Compound, Space group, System, Functional, Remark, Result
trigonal Al2C4Ta3Ti3, P-3m1, -0.8% biaxial strain in the (11-20) plane, DFT-PBE, -, electronic density of states near the Fermi level (within about 0.4 eV) 0.290 states/eV per atom; E(ε) − E(0) 2.470 meV per atom; mean in-plane stress (negative in compression) -3.399 GPa
3R-CuInO2, -, -, AM05+U, -, calculated minimum vertical band gap 1.161 eV
MgHg2S3, Pmn21, -, DFT-PBE, doubtful: it includes the strain energy of another functional's geometry, formation enthalpy -0.59 eV per atom
cubic ClFNa6O8Se2, Fm-3m, -, MS2, -, calculated minimum vertical band gap 4.392 eV